DFT results

DFT (r2SCAN) predicts that NaBa₂Th₂Os₆Si₆ (001) (I4/mmm, No. 139) has an electron work function of 2.55 eV.
DFT (r2SCAN) gives Fe₂AlSi (211) (Fm-3m, No. 225) an electron work function of 4.45 eV.
DFT (r2SCAN) predicts that AgCu₂O₄ (100) (P2₁/c, No. 14) has an electron work function of 6.04 eV.
DFT (r2SCAN) predicts that Au₂AlO₂ (01-18) (R-3m, No. 166) has an electron work function of 5.78 eV.